We ran DFT (r2SCAN) on one excess S atom in titanium disilicide (space group Fddd, No. 70) (on the Si sublattice, displacing the host Si, axes ordered a < b < c) (remark: not checked against measurements; a lower pair with a displaced host atom isn't counted) and found that its formation energy above that of the most favorable S site, at the Ti-rich extreme where the formation energy of a native defect falls to zero is 3.18 eV, its formation energy above that of the most favorable S site, at the Si-rich extreme where the formation energy of a native defect falls to zero is 1.52 eV and its formation energy above that of the most favorable S site, for chemical potentials at the middle of their allowed range is 2.27 eV.